- cubic HfFePtAl (F-43m), neutral Hf-on-Al antisite defect (HfAl), cell size N_atoms = 32: r²SCAN electronic density of states near the Fermi level (within about 0.4 eV) 0.449 states/eV per atom, spin polarization near the Fermi level 21.30 %, M_tot per cell 9.001 μ_B, largest atomic spin magnetic moment 1.582 μ_B
- tetragonal Pd14InSb (P4/mmm), neutral Sb-on-Pd antisite defect (SbPd) (site 2 of 5), cell size N_atoms = 32: r²SCAN electronic density of states near the Fermi level (within about 0.4 eV) 0.820 states/eV per atom
- tetragonal Ti2Ru3Ga (P4/mmm), neutral Ru vacancy (VRu) (next to 8 Ti), cell size N_atoms = 24: GGA-PBEsol (remark: doubtful) electronic density of states near the Fermi level (within about 0.4 eV) 0.558 states/eV per atom
- monoclinic Pt5NiGeSi2 (Cm): HSE06 electronic density of states near the Fermi level (within about 0.4 eV) 0.167 states/eV per atom
- orthorhombic TiWCoPt (Pmmm): LDA electronic density of states near the Fermi level (within about 0.4 eV) 0.913 states/eV per atom
- cubic Fe3As (Pm-3n): N12 electronic density of states near the Fermi level (within about 0.4 eV) 0.738 states/eV per atom, spin polarization near the Fermi level -37.92 %, largest atomic spin magnetic moment 2.329 μ_B
- orthorhombic AgCuIn4 (Cccm): SOGGA electronic density of states near the Fermi level (within about 0.4 eV) 0.359 states/eV per atom
- ZrNb2Si2C5 (P3m1), P substituting for C (next to 3 Nb and 1 Si), 1 in 20: r²SCAN electronic density of states near the Fermi level (within about 0.4 eV) 0.239 states/eV per atom
- tetragonal Ni15Sn4Sb (P4/mmm), Bi-for-Sn substitution (BiSn) (site 1 of 2), x_Bi = 25%: revTPSS (remark: doubtful: the average over energy may be far from the value at the Fermi level itself, and can even change the other way) electronic density of states near the Fermi level (within about 0.4 eV) 0.668 states/eV per atom
- CaAu2Zn2Ga2 (R-3m), Ag substituting for Zn, 1 in 8: GGA-PBEsol electronic density of states near the Fermi level (within about 0.4 eV) 0.354 states/eV per atom
- hexagonal Mg3Zr4 (P63/m), Al-for-Mg substitution (AlMg), 1 out of 12: HSE06 electronic density of states near the Fermi level (within about 0.4 eV) 0.591 states/eV per atom
- cubic Cr3Si (Pm-3n), Sn-for-Cr substitution (SnCr), 1 out of 24: r²SCAN electronic density of states near the Fermi level (within about 0.4 eV) 0.694 states/eV per atom
- cubic MgRhPdGa (F-43m), neutral Ga-on-Pd antisite defect (GaPd), cell size N_atoms = 32: LDA electronic density of states near the Fermi level (within about 0.4 eV) 0.432 states/eV per atom
- orthorhombic La3CeCo2Ni2N2 (Fmmm): r²SCAN electronic density of states near the Fermi level (within about 0.4 eV) 0.789 states/eV per atom, spin polarization near the Fermi level 12.53 %, largest atomic spin magnetic moment 1.271 μ_B
- Hf8CN7 (P2/m): AM05 electronic density of states near the Fermi level (within about 0.4 eV) 0.226 states/eV per atom
- monoclinic ordered TaWS1.5Se2.5 (Pm), neutral Se self-interstitial (Se_i), cell size N_atoms = 24: rVV10 (remark: doubtful: the cells may differ in a second way, such as a distortion that only some of them made, so their differences needn't come from the stated change) electronic density of states near the Fermi level (within about 0.4 eV) 0.351 states/eV per atom
- Mo3Ir (Pm-3n), Hf substituting for Mo, 16.7% Hf: MVS electronic density of states near the Fermi level (within about 0.4 eV) 0.963 states/eV per atom
- rhombohedral FeCo4Ga3 (R-3m), Ni-for-Co substitution (NiCo) (8-fold site), 1 out of 16: GGA-PBEsol electronic density of states near the Fermi level (within about 0.4 eV) 0.595 states/eV per atom, spin polarization near the Fermi level -1.77 %, M_tot per cell 21.54 μ_B, largest atomic spin magnetic moment 2.774 μ_B
- monoclinic WP2 (C2/m), Br-for-P substitution (BrP) (6-fold site), 1 out of 24: GGA-PBEsol electronic density of states near the Fermi level (within about 0.4 eV) 0.364 states/eV per atom
- orthorhombic Ti5Ru6Sb (Immm): r²SCAN+SOC (remark: doubtful: the average over energy may be far from the value at the Fermi level itself, and can even change the other way) electronic density of states near the Fermi level (within about 0.4 eV) 0.599 states/eV per atom
- Zr5SnGe2 (Fmmm), Zn substituting for Sn, 1 in 4: GGA-PBEsol electronic density of states near the Fermi level (within about 0.4 eV) 0.976 states/eV per atom
- monoclinic Co17NiP9 (Cm): r²SCAN (remark: doubtful) electronic density of states near the Fermi level (within about 0.4 eV) 0.562 states/eV per atom, spin polarization near the Fermi level -49.03 %, largest atomic spin magnetic moment 1.342 μ_B
- hexagonal InAu2Sb (P-6m2), neutral Au-on-In antisite defect (AuIn), cell size N_atoms = 32: GGA-PBEsol electronic density of states near the Fermi level (within about 0.4 eV) 0.312 states/eV per atom
- monoclinic ordered NbW2.5Mo2.5 (C2/m): MS-PBEl electronic density of states near the Fermi level (within about 0.4 eV) 0.473 states/eV per atom
- trigonal TiPdGe (P31m), vanadium-for-Ti substitution, 1 out of 9: r²SCAN electronic density of states near the Fermi level (within about 0.4 eV) 0.602 states/eV per atom
- 1T-HfTe2, Ca-for-Hf substitution (CaHf), 1 out of 9: r²SCAN electronic density of states near the Fermi level (within about 0.4 eV) 0.259 states/eV per atom
- rhombohedral Ta6MnAl6 (R-3m), Nb-for-Ta substitution (NbTa) (14-fold site), 1 out of 24: r²SCAN (remark: not the ground state) electronic density of states near the Fermi level (within about 0.4 eV) 0.534 states/eV per atom, spin polarization near the Fermi level -21.03 %, M_tot per cell 11.91 μ_B, largest atomic spin magnetic moment 3.094 μ_B
- tetragonal TiV2Sn (P42/mmc): HISS (remark: doubtful: the cells may differ in a second way, such as a distortion that only some of them made, so their differences needn't come from the stated change) electronic density of states near the Fermi level (within about 0.4 eV) 0.752 states/eV per atom
- tetragonal NbPt8 (I4/mmm), neutral O in an interstitial position (O_i), cell size N_atoms = 27: GGA-PBEsol electronic density of states near the Fermi level (within about 0.4 eV) 0.765 states/eV per atom
- orthorhombic Sr2Ir4InGe3 (C222): r²SCAN electronic density of states near the Fermi level (within about 0.4 eV) 0.416 states/eV per atom
- orthorhombic TaNb7Ru (Imm2): r²SCAN electronic density of states near the Fermi level (within about 0.4 eV) 0.971 states/eV per atom, energy of mixing ΔE_mix (reference states: Ta8Ru and Nb8Ru, both in space group I4/mmm) 6.292 meV atom⁻¹
- monoclinic ordered Zr0.5Ti0.5Te2 (P2/m), Mg-for-Ti substitution (MgTi), 1 out of 4: r²SCAN+rVV10+SOC electronic density of states near the Fermi level (within about 0.4 eV) 0.292 states/eV per atom